{"compound": "CaNbSi2O7", "space_group": "C2", "system": "F(i)× defect, 33-atom supercell", "method": "PBEsol", "density of states within about 0.4 eV of the Fermi level [states/eV per atom]": 0.513}
{"compound": "Ru3NiAl4", "space_group": "I4/mmm", "method": "HISS", "remark": "doubtful", "density of states within about 0.4 eV of the Fermi level [states/eV per atom]": 0.262}